DFT results

monoclinic P21/c HfO2 co-doped with Ba (6.25%) and Nb (12.5%) on the cation sublattice, 0 GPa, Hf26Nb4Ba2O64 quasirandom supercell, single configuration | r2SCAN+rVV10 | mean static permittivity (at fixed strain) 20.4 | lowest principal static permittivity (at fixed strain) 16.2 | middle principal static permittivity (at fixed strain) 21.9 | highest principal static permittivity (at fixed strain) 23.2
monoclinic P21/c HfO2 co-doped with Y (12.5%) and Mo (6.25%) on the cation sublattice, 0 GPa, Hf26Y4Mo2O64 quasirandom supercell, single configuration | hybrid DFT (HSE06) | mean static permittivity (at fixed strain) 19.1 | lowest principal static permittivity (at fixed strain) 15.1 | middle principal static permittivity (at fixed strain) 20.0 | highest principal static permittivity (at fixed strain) 22.3
(La, Mo)-codoped t-ZrO2 (P42/nmc) with dopants on 12.5% and 6.25% of cation sites, respectively, 0 GPa, Zr26La4Mo2O64 quasirandom supercell, single configuration | hybrid DFT (HSE06) (remark: the same calculation in r2SCAN+rVV10 missed its lab check; the tetragonal cell is distorted, and is tetragonal only on average) | mean static permittivity (at fixed strain) 34.3 | lowest principal static permittivity (at fixed strain) 22.5 | middle principal static permittivity (at fixed strain) 38.0 | highest principal static permittivity (at fixed strain) 42.4
monoclinic (P21/c) Hf0.5Zr0.5O2 with La on 6.25% of the cation sites and H on 3.12% of the anion sites, stress-free, one quasi-random Hf15Zr15La2O62H2 cell | DFT (r2SCAN) | mean static permittivity (at fixed strain) 19.6 | lowest principal static permittivity (at fixed strain) 16.3 | middle principal static permittivity (at fixed strain) 20.6 | highest principal static permittivity (at fixed strain) 21.9
anatase TiO2 supercell of 12 formula units containing 4 V substituted for Ti and 1 Ti vacancy, lowest-energy config. found, stress = 0, SG P1, ideal anatase axes, a ≤ b, single domain, const. strain, T = 0 K | DFT (PBEsol) (remark: the same calculation in r2SCAN+rVV10 missed its lab check; the cell is polar, so this may be a frozen ferroelectric's response) | mean static permittivity 51.8 | static permittivity along a 77.8 | static permittivity along b 49.5 | static permittivity along c 28.2
tetragonal (P42/nmc) HfO2 with Y on 3.12% of the cation sites and P on 3.12% of the cation sites, stress-free, one quasi-random Hf30YPO64 cell | DFT (r2SCAN) (remark: the same calculation in r2SCAN+rVV10 missed its lab check; the tetragonal cell is distorted, and is tetragonal only on average; the cell is held, and may deform if free) | mean static permittivity (at fixed strain) 40.7 | lowest principal static permittivity (at fixed strain) 22.0 | middle principal static permittivity (at fixed strain) 36.4 | highest principal static permittivity (at fixed strain) 63.6
monoclinic (P21/c) ZrO2 with Al on 12.5% of the cation sites and compensating vacancies on 3.12% of the O sites, with the dopants clustered on neighbouring sites, stress-free, Zr28Al4O62 cell | r2SCAN+rVV10 | mean static permittivity (at fixed strain) 18.8 | lowest principal static permittivity (at fixed strain) 16.3 | middle principal static permittivity (at fixed strain) 18.6 | highest principal static permittivity (at fixed strain) 21.5
La-doped polar orthorhombic Hf0.25Zr0.75O2 (Pca2₁) with La on 12.5% of cation sites and charge-compensating vacancies on 3.12% of O sites, 0 GPa, Zr21Hf7La4O62 quasirandom supercell, single configuration | r2SCAN+rVV10 (remark: the polar phase is strongly distorted) | mean static permittivity (at fixed strain) 28.4 | static permittivity along the long axis a (at fixed strain) 23.8 | static permittivity along b (at fixed strain) 29.4 | static permittivity along the polar axis c (at fixed strain) 32.1
(Sr, Ta)-codoped t-Hf0.5Zr0.5O2 (P42/nmc) with dopants on 3.12% and 6.25% of cation sites, respectively, 0 GPa, Zr15Hf14Ta2SrO64 quasirandom supercell, single configuration | r2SCAN+rVV10 (remark: this method missed its lab check; the tetragonal cell is distorted, and is tetragonal only on average) | mean static permittivity (at fixed strain) 30.9 | lowest principal static permittivity (at fixed strain) 23.5 | middle principal static permittivity (at fixed strain) 33.5 | highest principal static permittivity (at fixed strain) 35.7
Tm-doped polar orthorhombic Hf0.5Zr0.5O2 (Pca2₁) with Tm on 6.25% of cation sites and charge-compensating vacancies on 1.56% of O sites, 0 GPa, Hf15Zr15Tm2O63 quasirandom supercell, single configuration | DFT (PBEsol) | mean static permittivity (at fixed strain) 24.0 | static permittivity along the long axis a (at fixed strain) 20.9 | static permittivity along b (at fixed strain) 25.8 | static permittivity along the polar axis c (at fixed strain) 25.2
(La, Cl) co-doped rutile TiO2 with 1 La replacing Ti and 1 Cl replacing O in 16 formula units, lowest-energy configuration found, relaxed to zero stress, space group P1, ideal rutile axes with a ≤ b, single domain at 0 K and constant strain | DFT (LDA) (remark: the same calculation in r2SCAN+rVV10 missed its lab check; the rutile cell can't hold a distortion that may lower it; functionals disagree on whether it's polar; the cell is polar, so this may be a frozen ferroelectric's response; undoped rutile TiO2 comes out much too soft) | mean static permittivity 93.6 | static permittivity along a 87.6 | static permittivity along b 89.4 | static permittivity along c 104
monoclinic (P21/c) Hf0.5Zr0.5O2 with Ba on 6.25% of the cation sites and Nb on 12.5% of the cation sites, stress-free, one quasi-random Hf13Zr13Nb4Ba2O64 cell | DFT (LDA) | mean static permittivity (at fixed strain) 22.0 | lowest principal static permittivity (at fixed strain) 17.2 | middle principal static permittivity (at fixed strain) 23.7 | highest principal static permittivity (at fixed strain) 25.1
P42/nmc tetragonal ZrO2:(Y,Cl), Y on 3.12% of cation sites, Cl on 1.56% of anion sites, 0 GPa, Zr31YO63Cl quasirandom supercell, single configuration | DFT (r2SCAN) (remark: the same calculation in r2SCAN+rVV10 missed its lab check; the tetragonal cell is distorted, and is tetragonal only on average; the cell is held, and may deform if free) | mean static permittivity (at fixed strain) 46.0 | lowest principal static permittivity (at fixed strain) 19.5 | middle principal static permittivity (at fixed strain) 44.5 | highest principal static permittivity (at fixed strain) 74.1
Y-doped polar orthorhombic Hf0.25Zr0.75O2 (Pca2₁) with Y on 6.25% of cation sites and charge-compensating vacancies on 1.56% of O sites, 0 GPa, Zr23Hf7Y2O63 quasirandom supercell, single configuration | hybrid DFT (HSE06) | mean static permittivity (at fixed strain) 23.9 | static permittivity along the long axis a (at fixed strain) 20.4 | static permittivity along b (at fixed strain) 25.1 | static permittivity along the polar axis c (at fixed strain) 26.2
oxygen-deficient, aluminum-doped ZrO2 in the polar Pca21 structure (compensating vacancies on 1.56% of O sites, dopants on 6.25% of cation sites and filling adjacent cation layers one by one along the c axis), unstrained Zr30Al2O63 supercell | DFT (LDA) | mean static permittivity (at fixed strain) 24.7 | static permittivity along the long axis a (at fixed strain) 20.8 | static permittivity along b (at fixed strain) 26.3 | static permittivity along the polar axis c (at fixed strain) 26.9
anatase TiO2 supercell of 16 formula units with 2 La and 1 W substituting for Ti, lowest-energy config. found, stress = 0, SG P1, ideal anatase axes, a ≤ b, single domain, const. strain, T = 0 K | r2SCAN+rVV10 with PBEsol's Born charges and ε∞ (remark: this method missed its lab check; the cell is polar, so this may be a frozen ferroelectric's response) | mean static permittivity 40.2 | static permittivity along a 42.8 | static permittivity along b 53.1 | static permittivity along c 24.8
polar orthorhombic (Pca21) ZrO2 with N on 3.12% of the anion sites and Cl on 3.12% of the anion sites, stress-free, Zr32O60N2Cl2 cell | DFT (r2SCAN) | mean static permittivity (at fixed strain) 26.8 | static permittivity along the long axis a (at fixed strain) 22.9 | static permittivity along b (at fixed strain) 28.1 | static permittivity along the polar axis c (at fixed strain) 29.4
Ag-doped polar orthorhombic Hf0.5Zr0.5O2 (Pca2₁) with Ag on 6.25% of cation sites and charge-compensating vacancies on 4.69% of O sites, 0 GPa, Hf15Zr15Ag2O61 quasirandom supercell, single configuration | DFT (r2SCAN) | mean static permittivity (at fixed strain) 26.4 | static permittivity along the long axis a (at fixed strain) 21.7 | static permittivity along b (at fixed strain) 25.3 | static permittivity along the polar axis c (at fixed strain) 32.2
BaTiO3 (perovskite, 8 f.u. cell, 1 Sc in place of Ti, 1 F in place of O), T = 0 K, single domain, strain fixed at the zero-stress geometry, most favorable configuration found, SG Cm, pseudocubic a ≤ b ≤ c | DFT (LDA) (remark: the same calculation in r2SCAN+rVV10 missed its lab check; the cell is polar, so this may be a frozen ferroelectric's response) | mean static permittivity 73.1 | static permittivity along a 89.9 | static permittivity along b 89.9 | static permittivity along c 39.6
Nd-doped polar orthorhombic HfO2 (Pca2₁) with Nd on 6.25% of cation sites and charge-compensating vacancies on 1.56% of O sites, (001) film, ε_xx = ε_yy = 0%, single SQS cell (Hf30Nd2O63) | r2SCAN+rVV10 (remark: not checked against measurements) | mean static permittivity (at fixed strain) 21.6 | static permittivity normal to the film (at fixed strain) 22.7 | mean optical permittivity 4.70 | static permittivity along the long axis a (at fixed strain) 19.2 | static permittivity along b (at fixed strain) 22.8 | static permittivity along the polar axis c (at fixed strain) 22.7
perovskite BaTiO3 with 1 Zn for Ti and 2 Ta for Ti in 8 formula units, lowest arrangement found, stress-free, space group Cm, pseudocubic axes a ≤ b ≤ c, single domain at 0 K and fixed strain | DFT (LDA) (remark: the same calculation in r2SCAN+rVV10 missed its lab check; the cell is polar, so this may be a frozen ferroelectric's response) | mean static permittivity 73.7 | static permittivity along a 77.8 | static permittivity along b 77.8 | static permittivity along c 65.5
MgO in the rock-salt structure with Be occupying 4 of the 16 Mg sites in the cell, one quasi-random cell, (001) film clamped to the lattice of NbN, space group P1, pseudocubic axes a ≤ b, single domain at 0 K and fixed strain | DFT (LDA) (remark: the same calculation in r2SCAN+rVV10 missed its lab check; the rock-salt cell is far from its ideal form; the film keeps a shear from its dopants' order; r2SCAN+rVV10 misses the rise in permittivity seen in real (Be,Mg)O films) | mean static permittivity 12.1 | static permittivity normal to the film 7.87 | static permittivity along a 8.96 | static permittivity along c 7.87